Simulation summary

Crystal & Symmetry & Case & Functional & N(E) within ~0.4 eV of E$_F$ [states/eV per atom] \\
\hline
Ta$_3$Ru$_4$Al & No. 123 & Ge at the Al position (Ge$_\text{Al}$), sublattice concentration 1/4 & r2SCAN+SOC & 0.513 \\